Formula & Space group & System & Theory & Remark & Result \\
\hline
MoPt3Ni3 & P63/m & - & EAM (force field) & - & second-order elastic constant C$_{44}$ 14.54 GPa; Poisson's ratio from the Hill-averaged bulk and shear moduli 0.432; longitudinal wave speed c$_L$ in a polycrystal 3.719 km/s; transverse elastic wave velocity in the polycrystal 1.286 km/s; Debye temperature from elastic wave velocities 185.8 K \\
yttrium bismuth telluride Y$_4$BiTe$_3$ & I4/mmm & (100)-oriented surface, thickness t = 6.1 Å & r2SCAN meta-GGA & doubtful & average DOS within approximately ±0.2 eV of the Fermi level 0.542 states/eV per atom \\
hafnium niobium sulfide Hf$_4$NbS$_{10}$ & C2/m & point defect Sb$_{\mathrm{S}}$ (site 3 of 5), 1 in every 30 substituted & r2SCAN+D3(BJ) & - & length of lattice vector a 13.43 Å; unit-cell edge length b 3.593 Å; cell length c 13.77 Å; doped-site bond distance d$_{avg}$, averaged over the 3 nearest neighbours 2.845 Å; lattice volume change on a per-atom basis 1.989 % \\
Mn2AuC & R-3m & - & TM & doubtful: it includes the strain energy of another functional's geometry & formation energy per atom -0.07 eV per atom \\